With r2SCAN on HSE06 geometries, we obtain for a complex of a substitutional Sb dopant and the C interstitial in diamond cubic Si (charge 0, spin 1/2, about Cs symmetry, nucleus: C with 3 Si at 1.77 to 1.80 Å, part of the defect, 1.77 Å from the atom with the most spin) an atomic spin population (Voronoi partitioning) of 0.014 electrons.